With DFT-r2SCAN, we obtain for a Ga atom (bonded to 4 O; 3.42 Å from the defect) at interstitial H (charge -1; as a hydroxyl; nearest metals Ga at 2.5 Å, Ga at 2.7 Å, In at 2.7 Å, Ga at 3.3 Å and Zn at 3.3 Å) in low-density a-InGaZnO$_{4}$ (ρ = 5.24 g/cm³) (remark: not checked against measurements; a learned potential made the glass; metals trap two of the electrons, and in HSE06 such forms are almost never as stable as charge +1; includes a lasting rearrangement of the glass; without the cell's charged background, about 0.2 eV higher per unit of positive charge; with the core hole its sign may differ) an initial-state Ga 1s core-level binding energy shift relative to the Ga average in the defect-free film of -0.01 eV and a defect-induced initial-state shift in the Ga 1s binding energy of the same atom of -0.01 eV.